Computed values

## monoclinic PbMgZn2Se2Te2 (space group Cm), using the PbZn2CdSe2Te2 cell parameters
DFT-HSE06 results
remark: doubtful: this method may have relaxed the cell to another structure than the given one
computed direct gap Eg,dir: 2.327 eV